{"compound": "gaseous SiF(OH)2", "system": "name: fluorodihydroxosilicon", "method": "binary-encounter-Bethe (BEB) theory on Hartree-Fock orbitals with an ωB97M-V threshold", "remark": "not checked against measurements", "total electron impact ionisation cross-section at 70 eV [Å²]": 6.54, "total electron impact ionisation cross-section at 100 eV [Å²]": 6.76, "total electron impact ionisation cross-section at 200 eV [Å²]": 5.87, "total electron impact ionisation cross-section at 500 eV [Å²]": 3.71, "total electron impact ionisation cross-section at 1000 eV [Å²]": 2.32}
{"compound": "a free-standing (100) film of 6 cation layers cut from non-polar orthorhombic (Pbcn) HfO2", "system": "indexed on a 4.9 × 5.7 × 5.2 Å cell, at -1.5% biaxial strain, bare", "method": "one-shot HSE06 on r2SCAN+rVV10 orbitals and geometries", "remark": "not checked against measurements; the k-mesh can miss a band edge", "ionization energy averaged over both surfaces [eV]": 8.36, "χ (mean of both faces) [eV]": 2.89, "calculated Eg (counting any surface states) [eV]": 5.47}
{"compound": "Ca-V co-doped wurtzite AlN with 16.7% Ca and 8.33% V on the cation sites", "system": "cell and ions relaxed to zero stress, single Al36Ca8V4N48 SQS cell", "method": "r2SCAN+rVV10", "mean Z*⊥(Al), perpendicular to c [e]": 2.66, "mean Z*33 of Al (3 ∥ c) [e]": 2.76, "mean Z*⊥(Ca), perpendicular to c [e]": 2.19, "mean Z*33 of Ca (3 ∥ c) [e]": 2.22, "mean Z*⊥(V), perpendicular to c [e]": 3.15, "mean Z*33 of V (3 ∥ c) [e]": 3.47}
{"compound": "silanol-terminated SiO2 (α-cristobalite, (101) face) with 4.9 single ≡Si–OH sites per nm²", "system": "Si atom (in C3H11HfO3Si; bonded to O and 3 C) of the adsorbed product of the step Hf-O-H* + SiMe3(NMe2) → Hf-O-SiMe3* + HNMe2 (earlier: HfCl4 binds at O-H and loses Cl as HCl, then H2O replaces the grafted group's Cl with OH, releasing HCl (three times)), surface coverage 0.61 nm⁻²", "method": "r2SCAN on r2SCAN+rVV10 geometries", "remark": "the product may have lower forms", "ground-state q_Bader(Si) [e]": 2.90, "Bader charge of Si with the core hole (hole charge included) [e]": 2.25, "ΔN_Bader of the adsorbate (core-hole state minus ground state, overestimates charge transfer)": 0.09}
{"compound": "Ti38B25N37 (amorphous)", "system": "equal spin-up and spin-down densities imposed", "method": "DFT-r2SCAN", "remark": "not checked against measurements; a learned potential made the glass", "density [g/cm3]": 4.27, "density of states at the Fermi level [states/(eV atom)]": 0.31}
{"compound": "[1-210](30-31) STGB of hcp Zr", "method": "DFT-PBEsol", "remark": "the same calculation in r2SCAN missed its lab check; a lower structure may exist; may depend on the cell's size", "GB energy [J/m^2]": 0.474}
{"compound": "InGaZnO4 (indium gallium zinc oxide)", "space_group": "P2/m, no. 10", "system": "Zn–vacancy defect pair (Zn_Ga–Vac_O), cation-ordered phase, lowest-total-energy configuration at each defect charge", "method": "DFT-r2SCAN", "remark": "not checked against measurements", "lowest principal value of the defect elastic dipole, q = +1, Fermi energy at the valence-band maximum (expansion positive) [eV]": 3.6, "elastic dipole P_mid (intermediate eigenvalue, positive for outward expansion of the crystal), charge +1, EF = VBM [eV]": 4.4, "P1 in the +1 charge state for EF = Ev (elastic dipole principal values ordered P1 ≥ P2 ≥ P3, positive for dilatation of the crystal) [eV]": 7.6}
{"compound": "a-In–Ga–Zn–O with cation ratio In:Ga:Zn = 4:2:3", "system": "Ga atom (bonded to 5 O at 1.88 to 2.05 Å), quenched, defect-free, sample ID 5", "method": "LAK on r2SCAN geometries", "remark": "such values missed their lab check; a learned potential made the glass", "⁷¹Ga quadrupolar coupling constant C_Q [MHz]": 9.7}
{"compound": "clean Ru(0001) vs. SiOCH modelled as methylated a-SiO2 with 2.8 Si-CH3/nm² and 1.4 OH/nm²", "system": "initial uptake of bis(2,4-dimethylpentadienyl)ruthenium after the inhibitor acetic acid (100 Pa; a layer with a one-molecule gap in each cell wherever it stays, which leaves SiOCH with none), precursor partial pressure 10 Pa", "method": "transition-state theory on optB88-vdW//r2SCAN+rVV10 (no better than guessing on published processes)", "remark": "r2SCAN+rVV10 missed its lab check on sticking probabilities; first steps on ideal surfaces, not a film's selectivity; one patch of a glass that a learned potential made; the slab may have a lower form; this approach missed its lab check on selectivity; uptake on Ru(0001) is rough; uptake on SiOCH may be too low", "log10 of the uptake rate ratio of Ru(0001) to SiOCH at 150 °C": -12.6, "log10 of the uptake rate ratio of Ru(0001) to SiOCH at 250 °C": -10.7, "log10 of the uptake rate ratio of Ru(0001) to SiOCH at 350 °C": -9.3}
{"compound": "W on Ta's site in amorphous Ta50C25N25", "system": "mean over sites", "method": "PBEsol on r2SCAN geometries", "remark": "not checked against measurements; a learned potential made the glass", "substitutional formation energy referenced to bulk W and bulk Ta [eV]": 1.13}
{"compound": "amorphous Si3N4 with 4.3 NH2 and 4.3 NH per nm²", "system": "reaction Zr(NMe2)4 → ZrC8H24N4* (in which the surface's N-Si bond parts; Zr(NMe2)4 = tetrakis(dimethylamido)zirconium), 1.16 nm² cell, gas at 10 Pa", "method": "transition-state theory on ωB97M-V//r2SCAN+rVV10", "remark": "r2SCAN+rVV10 missed its lab check on sticking probabilities; its edge-sharing tetrahedra may be unusually reactive; one patch of a glass that a learned potential made; other bonds change too; the slab has a lower form; with estimated vibrations", "log10 of the net rate per site in s⁻¹ at 150 °C, ignoring competing reactions": -6.6, "log10 of the net rate per site in s⁻¹ at 250 °C, ignoring competing reactions": -6.6, "log10 of the net rate per site in s⁻¹ at 350 °C, ignoring competing reactions": -6.6, "log10 of the net rate per site in s⁻¹ at 450 °C, ignoring competing reactions": -6.6}
{"compound": "Ge-doped polar orthorhombic Hf0.5Zr0.5O2 (Pca2₁) with Ge on 6.25% of cation sites", "system": "ε_biax = 0%, (001) film, one Hf15Zr15Ge2O64 SQS, monodomain, axes: 1 long, 3 along P (P = 0 in fluorite)", "method": "DFT-r2SCAN", "remark": "not checked against measurements", "elastic modulus C44 [GPa]": 83, "elastic modulus C55 [GPa]": 56, "elastic modulus C66 [GPa]": 102}
{"compound": "GaN (gallium mononitride)", "space_group": "P63mc, no. 186", "system": "antimony replacing nitrogen at the prismatic stacking fault on the (11-20) plane, shift vector 1/2[1-101], supercell charge 0", "method": "DFT-r2SCAN", "antimony Bader net charge at the nearest site to the fault plane [e]": -0.72, "d_min(Sb–X) at the site nearest the fault plane, X = any neighboring atom [Å]": 2.392, "Q_Bader(Sb), far from the fault [e]": -0.71, "distance between Sb and its closest neighboring atom, far from the fault [Å]": 2.375, "V_rel (far from the fault) [Å3]": 24.4}
{"compound": "SiH3N(CH3)2 on Si-precovered (16.1 nm⁻²), Si-terminated CoSi2(111)", "system": "A = 1.12 nm²", "method": "RPBE//rev-vdW-DF2", "remark": "the same calculation in rev-vdW-DF2 missed its lab check on clean surfaces", "binding energy to the surface (negative if bound) [eV]": 0.38, "adsorption energy relative to that on the clean surface (positive = destabilized) [eV]": 0.31}
{"compound": "gaseous InMeBr", "system": "name: bromo(methyl)indium", "method": "ωB97M-V//ωB97X-D3(BJ)", "contribution of indium 5s atomic orbitals to the molecular orbital holding the excess electron in the relaxed anion [%]": 33, "contribution of indium 5p atomic orbitals to the molecular orbital holding the excess electron in the relaxed anion [%]": 25, "contribution of carbon 2p atomic orbitals to the molecular orbital holding the excess electron in the relaxed anion [%]": 23, "contribution of bromine 4p atomic orbitals to the molecular orbital holding the excess electron in the relaxed anion [%]": 8, "proportion of the added electron's orbital lying outside the occupied shells of the free atoms at the optimized anion geometry [%]": 5, "RMS orbital radius of the additional electron in the relaxed negative ion [Å]": 2.2}
{"compound": "polar o-HfO2 with 12.5% of the cations replaced by La and 3.12% of the O sites left vacant as compensation", "system": "cell and ions relaxed to zero stress, single Hf28La4O62 SQS cell", "method": "DFT-r2SCAN", "remark": "not checked against measurements", "⟨ε∞⟩": 4.64}
{"compound": "LaNi2Sn2", "space_group": "P4/nmm, no. 129", "system": "structure optimized with r2SCAN", "method": "PBEsol + Boltzmann transport with a constant mean free path", "remark": "the same calculation in r2SCAN missed its lab check", "ordinary RH (B ∥ a, B → 0, 295 K) [×10⁻¹⁰ m³/C]": 0.973, "low-field ordinary Hall coefficient RH at 295 K for B ∥ c [×10⁻¹⁰ m³/C]": -0.567, "directional mean of the ordinary Hall coefficient for ωcτ ≪ 1 at 295 K (RH < 0 for electrons) [×10⁻¹⁰ m³/C]": 0.460}
{"compound": "gas-phase reaction ZnMe(OSiH3) → ZnMe + OSiH3", "method": "a collision-limit estimate on r2SCAN-D4//PBE0-D3(BJ)", "remark": "not checked against measurements", "upper-limit estimate of log10(k∞ / s⁻¹) at T = 200 °C": -30.7, "upper-limit estimate of log10(k∞ / s⁻¹) at T = 300 °C": -22.3, "upper-limit estimate of log10(k∞ / s⁻¹) at T = 400 °C": -16.3}
{"compound": "TaN (tantalum(III) nitride)", "space_group": "P-6m2, no. 187", "system": "vacancy-assisted Al migration, on the N sublattice, in a pair with one N vacancy", "method": "RPBE on r2SCAN geometries", "remark": "not checked against measurements; may not be converged with the cell's size", "impurity–vacancy binding energy (positive if attractive) [eV]": 0.76}
{"compound": "ScB12 (scandium dodecaboride)", "space_group": "Fm-3m, no. 225", "method": "rev-vdW-DF2", "remark": "not checked against measurements", "ΔEf [eV per atom]": -0.23}
{"compound": "the coincidence interface of Ir(111) with N-terminated WC-type TaN(0001)", "system": "matched at 16:13 surface cells, rotated by 13.9°, TaN strained by 2.7% and 2.7%", "method": "DFT-PBEsol", "remark": "the same calculation in r2SCAN missed its lab check; an idealized interface; the parted face is only metastable", "interfacial adhesion energy [J/m^2]": 2.46, "ideal work of separation, with no transfer of interfacial atoms between the faces [J/m^2]": 3.20}
{"compound": "polar o-Hf0.5Zr0.5O2 with 6.25% of the cations replaced by Er and 1.56% of the O sites left vacant as compensation", "system": "(001) thin film under -2% biaxial strain, one quasirandom Hf15Zr15Er2O63 supercell", "method": "r2SCAN+rVV10", "V/N_cation [Å3]": 32.94, "average polar distortion amplitude per anion, measured from the fluorite positions [Å]": 0.285, "mean in-plane stress (tensile positive) [GPa]": -9.7}
{"compound": "bare Mo(110)", "system": "C atom (bonded to 2 H, O and C) of intact adsorbed BuOH, coverage 0.89 per nm²", "method": "PBEsol ΔSCF on r2SCAN+rVV10 geometries", "remark": "not checked against measurements", "core-level C 1s binding-energy shift (relative to C bonded to 2 H, O and C in gaseous BuOH, after adding the adsorbate-free surface's work function) [eV]": -0.70}
{"compound": "gas-phase reaction Rh(cod)Cp → Rh(cod) + Cp", "system": "cod: 1,5-cyclooctadiene", "method": "ωB97M(2)//PBE0-D3(BJ)", "remark": "not checked against measurements; far from the other functionals", "298 K enthalpy of reaction [kJ mol⁻¹]": 436.0}